bare Mo(110) surface, reaction [C4H4N]* + MoCl5 → Cl* + [C4H4N]MoCl4* at a full inhibitor layer of pyrrole (bound by pyrrole → C4H4N* + ½ H2; 4.6 per nm²), 1.54 nm² cell by r²SCAN+rVV10 (remark: an unconfirmed saddle) => shorter of the two reacting Mo-N distances at the TS 2.20 Å, longer reacting Mo-N distance at the transition state 2.31 Å, shorter of the two reacting Mo-Cl distances at the TS 2.52 Å, longer reacting Mo-Cl distance at the transition state 3.41 Å
a-HfO2 slab with 6.7 surface OH per nm², reaction [C6H6N]* + MoCl5 → Cl* + [C6H6N]MoCl4 at a full inhibitor layer of aniline (bound by aniline + OH* → C6H6N* + H2O; 4.2 per nm²), less one molecule per cell,, 1.19 nm² cell by r²SCAN+rVV10 (remark: one patch of a glass that a learned potential made) => dTS(Mo–N), reacting atoms 2.97 Å, dTS(Cl–Hf), reacting atoms 2.75 Å, dTS(Mo–Cl), reacting atoms 2.50 Å, dTS(N–Hf), reacting atoms 2.18 Å
non-crystalline Si3N4 with 4.3 surface NH2 and 4.3 surface NH per square nanometer, reaction Mo(CO)6 → Mo(CO)5* + CO at a full inhibitor layer of butanoic acid (bound by nPrCOOH + NH2* → C4H7O2* + NH3; 4.3 per nm²), 1.16 nm² cell by r²SCAN+rVV10 (remark: one patch of a glass that a learned potential made; the slab has a lower form) => dTS(Mo–N), reacting atoms 2.83 Å, dTS(Mo–C), reacting atoms 3.17 Å
bare TiN(100) slab, reaction [C6H4N3]* + MoO2Cl2 → Cl* + [C6H4N3]MoO2Cl* at a full inhibitor layer of benzotriazole (bound by benzotriazole → C6H4N3* + ½ H2; 5.0 per nm²), less one molecule per cell,, 1.78 nm² cell by r²SCAN+rVV10 (remark: an unconfirmed saddle) => dTS(Mo–N), reacting atoms 3.00 Å, dTS(Cl–Ti), reacting atoms 3.02 Å, dTS(Mo–Cl), reacting atoms 2.44 Å, dTS(N–Ti), reacting atoms 2.32 Å